According to MVS, CdAlB4 (Immm) has an electronic density of states near the Fermi level (within about 0.2 eV) of 0.133 states/eV per atom.
According to AM05, Nb3VC2Si2 (Pm, monoclinic) has an electronic density of states near the Fermi level (within about 0.2 eV) of 0.511 states/eV per atom.
According to DFT (LDA), Ti3Fe (Immm) has an electronic density of states near the Fermi level (within about 0.2 eV) of 1.058 states/eV per atom and a mean carrier speed at the Fermi energy of 2.543 10⁵ m/s.
At the DFT-PBEsol level, Ir2InSn (P4/mmm) shows an electronic density of states near the Fermi level (within about 0.2 eV) of 0.275 states/eV per atom, a G_VRH of 58.02 GPa, an aggregate Young's modulus Y (VRH) of 158.6 GPa, an elastic modulus C11 of 257.5 GPa, an elastic modulus C12 of 165.0 GPa and an elastic modulus C13 of 165.7 GPa.
According to TM, BaWAs3 (C2/m, monoclinic) has an electronic density of states near the Fermi level (within about 0.2 eV) of 0.393 states/eV per atom.
According to DFT (LDA), Sn2TiTe6 (R-3) has an electronic density of states near the Fermi level (within about 0.2 eV) of 0.765 states/eV per atom.
According to rev-vdW-DF2, Hf3SSe2Te3 (P3m1, trigonal) (under biaxial strain of -3% in the (0001) plane) has an electronic density of states near the Fermi level (within about 0.2 eV) of 0.258 states/eV per atom.
According to rev-vdW-DF2, Hf3S2Se2Te2 (P3m1, trigonal) (under biaxial strain of -2.25% in the (0001) plane) has an electronic density of states near the Fermi level (within about 0.2 eV) of 0.242 states/eV per atom.
At the HSEsol level, SnGe (P63mc) (+1% uniaxial strain along [0001], other dimensions held) shows an electronic density of states near the Fermi level (within about 0.2 eV) of 0.008 states/eV per atom.
According to WC, Ca2AgAl7 (P-4m2, tetragonal) (cell parameters taken from La2AgAl7) has an electronic density of states near the Fermi level (within about 0.2 eV) of 0.276 states/eV per atom.
At the WC level, Mn2Ge (P63/mmc, hexagonal) shows an electronic density of states near the Fermi level (within about 0.2 eV) of 0.938 states/eV per atom, a spin polarization ratio near the Fermi energy of -29.64 % and a maximum spin magnetic moment on a single atom of 2.602 μB.
According to DFT (LDA), MoCr7 (I4/mmm, tetragonal) (under biaxial strain of -2% in the (001) plane) has an electronic density of states near the Fermi level (within about 0.2 eV) of 0.759 states/eV per atom.